{"formula": "monoclinic Ba2Hg(BO3)2", "sg": "No. 12", "xc": "DFT (r2SCAN)", "mean Bader charge (Ba) [e]": 1.63, "mean Bader charge (Hg) [e]": 1.08, "mean Bader charge (B) [e]": 2.39, "mean Bader charge (O) [e]": -1.52}
{"formula": "orthorhombic SrMgPdZn2", "sg": "No. 44", "xc": "DFT (r2SCAN)", "mean Bader charge (Sr) [e]": 1.37, "mean Bader charge (Mg) [e]": 1.42, "mean Bader charge (Pd) [e]": -1.53, "mean Bader charge (Zn) [e]": -0.63}
{"formula": "Gd2YPt2CuIn3", "sg": "Amm2", "xc": "DFT (r2SCAN)", "electrons per atom (filled shells, In 5p)": 2.3, "band centre from the Fermi level (filled shells, In 5p) [eV]": -2.60}
{"formula": "BaIrO3", "sg": "C2/c", "xc": "DFT (r2SCAN)", "interband ε2 (0.5 eV)": 20, "interband ε2 (0.75 eV)": 11, "interband ε2 (1 eV)": 5.6, "interband ε2 (1.25 eV)": 2.4, "interband ε2 (1.5 eV)": 1.2, "interband ε2 (2 eV)": 3.2}
{"formula": "triclinic C18H8CuF4N2O4", "sg": "No. 2", "xc": "r²SCAN+rVV10", "magnetisation [T]": 0.031}
{"formula": "monoclinic Sr2Mn2SnO8", "sg": "No. 12", "xc": "hybrid DFT (HSE06)", "calculated band gap [eV]": 3.3}
{"formula": "TlCdAsCl6", "sg": "P312", "xc": "r²SCAN + SOC", "r2SCAN gap with the coupling [eV]": 2.97}
{"formula": "hexagonal CaLaCu2", "sg": "No. 194", "xc": "DFT (r2SCAN)", "interband ε2 (3 eV)": 8.2, "interband ε2 (5 eV)": 6.4}